Crystal & System & Functional & Ge-Si distance (bond to the leaving group) [Å] & Magnitude of the imaginary frequency [cm-1] \\
\hline
first saddle point on the aqueous acid-hydrolysis path with H3O⁺ for Ge-Si bond cleavage in the SiGe model cluster Ge(SiH3)3-SiH3 & 3 further explicit waters, etchant at 1 mol/L, dissociative path; at this point: Ge-Si breaks and 2 H transfers & B3LYP-D4/C-PCM & 2.660 & 1173 \\